Computed values

Crystal, Space group, System, Functional, Remark, Result
trigonal Al₃Ga₅Te₃Se₅, "P3m1, No. 156", under +1.2% shear between [112̄0] and [11̄00], r2SCAN+D3(BJ), -, mh* (harmonic average over directions) 0.300 m_0; strain energy 0.377 meV per atom; shearing stress (τ) 0.411 GPa
YInOSe2, P4/nmm, -, r2SCAN+SOC, -, mh* (harmonic average over directions) 0.539 m_0
monoclinic C₂H₁₂Ga₂N₂, "P2₁/c, No. 14", at p = 1 GPa, r2SCAN+D3(BJ), doubtful, mh* (harmonic average over directions) 2.523 m_0
hexagonal tungsten molybdenum selenide W₂MoSe₆, "P6̄m2, No. 187", -0.75% biaxial strain parallel to (0001), GFN1-xTB (tight binding), doubtful: it relaxed to a cell whose proportions differ from the given one's by over 8%, mh* (harmonic average over directions) 0.821 m_0; strain energy 1.246 meV per atom; average in-plane stress (σxx + σyy)/2 (tensile > 0) -1.385 GPa
tetragonal indium gallium aluminum nitride In₂GaAl₂N₅, "I4̄m2, No. 119", -, r2SCAN meta-GGA, -, mh* (harmonic average over directions) 0.447 m_0; polycrystalline shear modulus in the Voigt-Reuss-Hill approximation 87.19 GPa; polycrystalline Young's modulus (Hill) 224.6 GPa; single-crystal elastic constant C11 326.8 GPa; single-crystal elastic constant C12 60.11 GPa
Li2C2N2SeS, P1, P1 order with 67% unlike pairs, EV93, -, mh* (harmonic average over directions) 1.724 m_0
rhombohedral ordered Hg₀.₅Zn₀.₅O, "R3̄m, No. 166", -2.4% biaxial strain parallel to (101̄0), r2SCAN meta-GGA, doubtful: a label or description may not fit the structure that was computed, mh* (harmonic average over directions) 1.117 m_0; strain energy 8.928 meV per atom; average in-plane stress (σxx + σyy)/2 (tensile > 0) -4.642 GPa
Rb2KAu3Bi2, R-3m, +1.5% shear strain between [0001] and [11-20], DFT (PBEsol), doubtful, mh* (harmonic average over directions) 0.372 m_0
tetragonal Al₂MgSe₂S₂, "P4̄, No. 81", -, DFT (PBEsol), doubtful, mh* (harmonic average over directions) 1.313 m_0
hexagonal sodium calcium lutetium hydride NaCaLuH₆, "P6̄, No. 174", -, optB86b-vdW, -, mh* (harmonic average over directions) 1.591 m_0
rhombohedral AuCa₂O₂I, "R3̄m, No. 166", -, r2SCAN meta-GGA, -, mh* (harmonic average over directions) 0.587 m_0; polycrystalline shear modulus in the Voigt-Reuss-Hill approximation 23.20 GPa; polycrystalline Young's modulus (Hill) 61.42 GPa; single-crystal elastic constant C11 99.67 GPa; single-crystal elastic constant C12 45.16 GPa
orthorhombic Lu₅N₃O₃, "Pmm2, No. 25", -, DFT (PBEsol), doubtful, mh* (harmonic average over directions) 1.430 m_0
half-Heusler PtTiGe, -, +1.2% biaxial strain parallel to (110), DFT (PBEsol), -, mh* (harmonic average over directions) 0.637 m_0; strain energy 3.852 meV per atom; average in-plane stress (σxx + σyy)/2 (tensile > 0) 3.195 GPa
zircon-type YbAsO₄, -, "uniaxial strain ∥ [001]: +3%, transverse dimensions constant", HSE06 hybrid DFT, doubtful, mh* (harmonic average over directions) 2.664 m_0
tetragonal lithium aluminum selenide LiAlSe₂, "I4̄2d, No. 122", -, DFT (PBEsol), -, mh* (harmonic average over directions) 0.536 m_0; polycrystalline shear modulus in the Voigt-Reuss-Hill approximation 16.92 GPa; polycrystalline Young's modulus (Hill) 44.42 GPa; single-crystal elastic constant C11 55.91 GPa; single-crystal elastic constant C12 26.01 GPa
triclinic C₆H₈O₄, "P1, No. 1", at p = 2 GPa, PBEsol+D3(BJ), -, mh* (harmonic average over directions) 3.572 m_0
monoclinic BClBrI, "P2₁/m, No. 11", -, MGGAC, doubtful, mh* (harmonic average over directions) 3.757 m_0
triclinic Sn₆H₁₆O₄P₂, "P1̄, No. 2", -, rVV10, doubtful: it relaxed to a cell whose proportions differ from the given one's by over 8%, mh* (harmonic average over directions) 1.420 m_0
trigonal ordered Al₀.₅In₀.₅N, "P3m1, No. 156", -, DFT-LDA, -, mh* (harmonic average over directions) 0.459 m_0; polycrystalline shear modulus in the Voigt-Reuss-Hill approximation 79.47 GPa; polycrystalline Young's modulus (Hill) 205.9 GPa; single-crystal elastic constant C11 271.7 GPa; single-crystal elastic constant C12 111.3 GPa
hexagonal RhBa₃C₃N₃, "P6₃/m, No. 176", at p = 2 GPa, DFT (PBEsol), -, mh* (harmonic average over directions) 1.185 m_0
monoclinic O, "C2/m, No. 12", at p = 1.5 GPa, rev-vdW-DF2, doubtful, mh* (harmonic average over directions) 1.625 m_0
orthorhombic Be₃Mg₂Se₄Te, "Imm2, No. 44", -, r2SCAN meta-GGA, -, mh* (harmonic average over directions) 0.541 m_0
Li2ZnBr2I2, P1, +2% uniaxial strain along [010], GLLB-SC, -, mh* (harmonic average over directions) 1.354 m_0
Sr3WO6, C2/m, -1% biaxial strain in the (010) plane, r2SCAN meta-GGA, -, mh* (harmonic average over directions) 2.734 m_0; strain energy 2.340 meV per atom; average in-plane stress (σxx + σyy)/2 (tensile > 0) -2.328 GPa